formula  symmetry  method  volume [Å³/atom]
MgZn2WO6  R3  r2SCAN  10.6